Computed values

r2SCAN predicts that Heᵢ in Ti₆Sr₂N₉ (P-31m) (remark: in a cell of 17 atoms) has a binding energy of a single interstitial He atom of -0.40 eV and a relaxation volume Ω_rel of an interstitial helium atom of 1.1 Å^3. r2SCAN predicts that a Bi₃Au₂La₅Sb₂(01-111) slab (R3m) has an adsorption energy of intact H₂ (r²SCAN) of -0.12 eV. r2SCAN+rVV10 predicts that ThCdAs2 (P3m1) has a ΔH_f of -0.85 eV per atom. r2SCAN gives RePdN₂ (P6₃/mmc) a ΔH_f of -0.17 eV per atom. r2SCAN+rVV10 gives GaMg₂PN₄ (Pmn2₁) an atomic volume of 10.9 Å3/atom. HSE06 gives Bi₁₅TlO₈F₃₂ (P1) a theoretical smallest direct band-gap energy E_g,dir of 4.38 eV. r2SCAN predicts that BiAlWO6 (Pna21) has a ΔH_f of -2.34 eV per atom. r2SCAN predicts that ZnMg₂BN₃ (P6₃/mmc) has a density of 3.27 g/cc, an E_hull (compound itself excluded from the hull) of 12 meV/atom and a cohesive energy (E_coh) of 4.50 eV per atom. r2SCAN predicts that W₃Mg₂O₈ (P6₃mc) has a rigidity modulus of 86 GPa and a modulus of elasticity of 223 GPa. r2SCAN gives Ni₂ErB₂ (C2/c) a ΔH_f of -0.62 eV per atom. r2SCAN gives Pd₄Ba₄H (Pmm2) (NM calculation) a density of 6.46 g/cc, a cohesive energy (E_coh) of 3.49 eV per atom and a total DOS at the Fermi energy of 0.586 per eV per atom. HSE06 gives CsAlO₄Te (Pnma) a theoretical band gap E_g of 4.98 eV. r2SCAN gives PbPtLu (F-43m) a magnetic moment per atom of 0.00 Bohr magnetons per atom. r2SCAN+rVV10 predicts that PdSr₈ (Fm-3m) has a density of 2.98 g/cc, an E_hull (compound itself excluded from the hull) of 3 meV/atom, a cohesive energy (E_coh) of 2.38 eV per atom and a total DOS at the Fermi energy of 0.65 per eV per atom. r2SCAN+rVV10 gives an AcLaN₂(010) slab (Pmm2) a depth of the conduction band minimum below the vacuum level in semilocal DFT of 1.84 eV and an ionization potential (semilocal DFT) of 2.44 eV. HSE06 predicts that ReLa₁₅O₁₆Se₄S₈ (Pmm2) has a theoretical band gap E_g of 2.50 eV.